First-principles data

| crystal | system | theory | remark | chain tilt angle from the surface normal [deg] |
|---|---|---|---|---|
| unpassivated (010) face of β-Ga2O3 | ordered monolayer of the thiol C10H5F17S (R-SH → RS* + H*, R = 1H,1H,2H,2H-perfluorodecyl, H* on a surface anion), coverage 1.46 molecules nm⁻², 1 per surface cell | rev-vdW-DF2 | this kind of calculation missed its lab check; such tilts were far too large | 72 |
| bare NiAl(110) | ordered monolayer of the phosphonic acid C18H39O3P (R-PO(OH)2 → RPO3H* + ½ H2, R = octadecyl), 4.33 molecules per nm², 1 per cell | rev-vdW-DF2 | this kind of calculation missed its lab check; such tilts were far too large | 39 |
| bare tetragonal SrTiO3(001), TiO2-ended | ordered monolayer of the thiol C12H26S (R-SH → RS* + H*, R = dodecyl, H* on a surface anion), coverage 3.3 molecules nm⁻², 1 per surface cell | rev-vdW-DF2 | this kind of calculation missed its lab check; such tilts were far too large | 53 |
| α-quartz SiO2(10-10) with 7.6 vicinal silanols per nm² | ordered monolayer of the silanetriol C12H28O3Si (O-H* + R-Si(OH)3 → O-Si(OH)2R* + H2O, R = dodecyl), coverage 3.82 molecules nm⁻², 1 per surface cell | rev-vdW-DF2 | this kind of calculation missed its lab check; such tilts were far too large; the silanes aren't cross-linked | 48 |
| clean monoclinic ZrO2(001) | ordered monolayer of the phosphonic acid C4H11O3P (R-PO(OH)2 → RPO3H* + H*, R = butyl, H* on a surface anion), coverage 3.73 molecules nm⁻², 1 per surface cell | rev-vdW-DF2 | this kind of calculation missed its lab check; such tilts were far too large | 38 |
| unfunctionalized GaN(10-10) | ordered monolayer of the carboxylic acid C12H25NO2 (R-COOH → RCOO* + H*, R = 11-aminoundecyl, H* on a surface anion), coverage 3.04 molecules nm⁻², 1 per surface cell | rev-vdW-DF2 | this kind of calculation missed its lab check; such tilts were far too large | 57 |
| unmodified rhodium (111) | ordered monolayer of the thiol C11H22S (R-SH → RS* + ½ H2, R = undec-10-enyl), coverage 5.36 molecules nm⁻², 1 per surface cell | rev-vdW-DF2 | this kind of calculation missed its lab check; such tilts were far too large | 1 |
| unfunctionalized RuAl(110) | ordered monolayer of the alkyne C14H26 (R-C≡CH → RCC* + ½ H2, R = dodecyl), coverage 3.99 molecules nm⁻², 1 per surface cell | rev-vdW-DF2 | this kind of calculation missed its lab check; r2SCAN+rVV10's magnetism here may be an artefact; such tilts were far too large | 44 |